Simulation summary

| crystal | space group | method | average nearest-neighbor distance around Mg (CN = 9) [angstrom] | average nearest-neighbor distance around Sr (CN = 9) [angstrom] |
|---|---|---|---|---|
| Mg<sub>3</sub>SrC<sub>8</sub> | Cm, monoclinic | HSE06 | 2.566 | 2.733 |